Computed values

formula & symmetry & case & functional & remark & result & expt. \\
\hline
Si co-doped with Ga (10^19.97 cm⁻³) and Sn (10^20.7 cm⁻³) and grown at 1200 °C & - & - & HSE (25% exact exchange in Si, 33% in Ge) defect energies with mass action & - & log₁₀ of the free-hole density n$_{h}$ in cm⁻³ 19.97; base-10 logarithm of the compensating charge per cubic centimeter 14.31; solid solubility as log10(atoms/cm³) 20.07; dopant supersaturation 0.0893 eV & - \\
Ge3SiO8 & P21/c & gap: HSE06, wavelength: 589, thickness: 500 & r2SCAN with independent particles and HSE06's gap, at 589 nm & - & refractive index n at 589 nm (below the direct band gap) 1.89; double refraction at 589 nm (if that is longer than the direct-gap wavelength) 0.082 & - \\
Hf$_{5}$Ir$_{2}$Pt$_{9}$ & No. 12 & - & r2SCAN meta-GGA & - & ρ 19.28 g/cc; formation energy ΔE$_{cp}$ relative to the most competing phases 99 meV/atom; cohesive energy of the solid 7.12 eV per atom; density of states at the Fermi energy 0.40 per eV per atom & - \\
CdAlCl$_{4}$ & No. 2 & - & HSE06+D3 & - & total magnetic moment per atom 0.00 μ_B/atom & - \\
Ti$_{2}$Ag$_{2}$N & No. 164 & - & DFT (PBEsol) & - & total magnetic moment per atom 0.00 μ_B/atom & - \\
Ba(OH)$_{2}$ & No. 164 & - & r2SCAN meta-GGA & - & formation energy per atom -1.89 eV per atom & Ba(OH)2 (phase not stated): formation enthalpy -944.7 kJ/mol (298 K) \\
CsTi3Bi5 & P6/mmm & - & DFT (PBE) & - & total magnetic moment per atom 0.00 μ_B/atom & - \\
Si:P (35 nm, 1×10²¹ cm⁻³) on Si:In (1×10¹⁸ cm⁻³) annealed 0.001 s at 1250 °C & - & - & our DFT code (PBEsol) & - & R$_{sheet}$ 131 Ω/sq; surface active concentration C$_{act}$ 42.6 10¹⁹ cm⁻³ & - \\
1.6 µm of (GeSi)(Si), doped to 2e15 cm⁻³ & - & - & VASP (PBE) & an upper limit & log₁₀ tunnelling current density at breakdown -20 A/cm² & - \\
BaCuAu & No. 187 & (0001) surface plane & DFT (PBE) & - & work function 2.03 eV & - \\
Ga$_{18}$In$_{18}$N$_{36}$:Sr (4 nm thick) & - & - & HSE06 with charge correction, with the valence edge from PBE+U shifted to HSE06 & - & transition level referenced to the VBM 0.8215 eV & - \\
GaAlWO$_{6}$ & No. 102 & - & r2SCAN+rVV10 & - & total magnetic moment per atom 0.00 μ_B/atom & - \\
Sr$_{6}$YSc(BO$_{3}$)$_{6}$ & No. 148 & - & HSE06 hybrid DFT & - & calculated band gap 6.55 eV & - \\
4H-SiC, doped with 10^20.1 cm⁻³ Al, grown at 1425 °C with anion share 1 & - & - & VASP (PBEsol) & - & log₁₀ of the free-hole density n$_{h}$ in cm⁻³ 19.57; base-10 logarithm of the compensating charge per cubic centimeter 15.68; dopant supersaturation 0.147 eV & - \\
HfN/2.2 nm HfO$_{2}$/0.5 nm SiO$_{2}$ gate stack whose O layer contains 2 C and 1 N and whose second atomic layer contains 3 C and 1 vacancy site(s) & - & - & drift-diffusion with the PBEsol/HSE06 barrier & - & threshold voltage -0.118 V; sheet carrier concentration in the channel 14.7 10¹²/cm² & - \\
Pb4Ta2O9 & P3 & - & r2SCAN meta-GGA & - & formation energy per atom -2.08 eV per atom & - \\